DFT results

Formula  Space group  Case  Functional  Mean density of states in a window of roughly ±0.4 eV centred on EF [states/eV per atom]
LaZr4Se8  R-3m, #166  -  hybrid DFT (HSE06)  0.320
NbMo2CrN4  P3m1  -  r2SCAN+SOC  0.500
Zn4Al3  P6_3/m, #176  neutral zinc-site vacancy (next to 3 Al and 9 Zn), 28-atom cell  optB86b-vdW  0.351
Y4P3Se  I4/mmm  neutral P vacancy (site 1 of 2), 32-atom cell  DFT (r2SCAN)  0.250